CoAg2Sn4 in C2/m; optPBE-vdW; calculated band gap 0.0 eV
Ba4Hf3RuO12 in P4/mmm; BEEF-vdW; calculated band gap 0.0 eV
Sc3Ir2Hg3 in P-62m, on the lattice of Sc3Ir2Ag3; LDA; calculated band gap 0.0 eV
Ti5Sn3 in P63/mcm; HSE06; calculated band gap 0.0 eV
barium hafnium oxide Ba5Hf4O13 in I4/mmm, no. 139, ε_[001] = +2%, uniaxial; HSE06; calculated band gap 5.1 eV
Ge2H12B2N2 in P21/c, no. 14, P = 2 GPa; GW (G0W0 from PBEsol); calculated band gap 5.5 eV
Pt5Ni3 in Cmmm; optB88-vdW; calculated band gap 0.0 eV
C31H16Br2N9 in P-1, no. 2, P = 3 GPa; rVV10 (remark: doubtful: the cell isn't fully relaxed); calculated band gap 0.1 eV
CrPSe3 in C2/m, no. 12; HSE06; calculated band gap 0.0 eV
sodium lithium lanthanum phosphide NaLi2LaP2 in P-3m1, no. 164; AM05; calculated band gap 0.7 eV
Pd-Ag-Sn compound PdAg2Sn4 in C2/m, no. 12; optPBE-vdW; calculated band gap 0.0 eV
Hf2SnS4Se2 in P3m1, no. 156; vdW-DF-cx; calculated band gap 0.6 eV
Hg6S4SeTe in P3m1, no. 156, with the lattice vectors of Cd6S4SeTe; HSE06; calculated band gap 0.0 eV
SnNb2O6 in C2/c; HSE06; calculated band gap 2.5 eV; vs measured: optical gap 2.3 eV (powder, diffuse reflectance)
rubidium scandium sulfide RbScS2 in P63/mmc, no. 194; HSE06; calculated band gap 2.8 eV
C54 TiGe2, (010) biaxial strain, ε = -0.5%; HSE06; calculated band gap 0.0 eV; vs measured: unstrained TiGe2 (Fddd): band gap 0 eV (metallic, no gap)